DFT results

Calculations on PbAg$_2$SeTe$_2$ [Cmc2$_1$, no. 36] with PBEsol yield a min. optical phonon freq. at Γ (imag. as negative) of 16.78 cm⁻¹.

Calculations on Ba4Mn4Sn3Ge [I4mm] with r2SCAN (remark: not the ground state) yield a min. optical phonon freq. at Γ (imag. as negative) of 59.98 cm⁻¹.

Calculations on CrTi$_4$ [I4/m, no. 87] with r2SCAN yield a min. optical phonon freq. at Γ (imag. as negative) of 54.36 cm⁻¹.

Calculations on CaCuO2 [P4/mmm] (+1% biaxial strain in the (100) plane) with PET-OMAD-S (machine-learned potential) yield a min. optical phonon freq. at Γ (imag. as negative) of 116.2 cm⁻¹.

Calculations on PdNi2InSb [P3m1] (at 7.5 GPa) with HSE06 yield a min. optical phonon freq. at Γ (imag. as negative) of 96.09 cm⁻¹.

With PBEsol, we obtain for Zn$_2$Mg$_2$STe$_3$ [Pmm2, no. 25] (in the Mg$_2$Cd$_2$STe$_3$ lattice) (remark: doubtful: two programs disagree under PBEsol) a min. optical phonon freq. at Γ (imag. as negative) of 48.51 cm⁻¹.

With PBEsol, we obtain for Au$_2$SbCuIn$_2$ [P$\bar{4}$m2, no. 115] a min. optical phonon freq. at Γ (imag. as negative) of 29.16 cm⁻¹.

With PET-OMat-S (machine-learned potential), we obtain for CoFeSrSi$_2$ [I$\bar{4}$m2, no. 119] ((001)-plane biaxial strain: +2.25%, cell clamped out of plane) a min. optical phonon freq. at Γ (imag. as negative) of 133.9 cm⁻¹.

With PBEsol, we obtain for Mn2B2Si [Cmmm] (-1.6% biaxial strain in the (001) plane) a min. optical phonon freq. at Γ (imag. as negative) of 190.4 cm⁻¹.

Calculations on ordered CdSe$_{0.5}$Te$_{0.5}$ [I$\bar{4}$2d, no. 122] with PET-OMat-S (machine-learned potential) yield a min. optical phonon freq. at Γ (imag. as negative) of 38.58 cm⁻¹.

With PBEsol, we obtain for PtAl5 [P-3m1] (on the lattice of NiAl5) a min. optical phonon freq. at Γ (imag. as negative) of 76.56 cm⁻¹.

Calculations on HgSbP [Cm, no. 8] (+1.6% axial strain in the [010] direction) with rVV10 yield a min. optical phonon freq. at Γ (imag. as negative) of 27.36 cm⁻¹.